Simulation summary

Compound, Space group, System, Theory, DOS near E_F (about ±0.2 eV) [states/eV per atom]
TaPt2SSe5, P3m1, at 2 GPa, r2SCAN, 0.272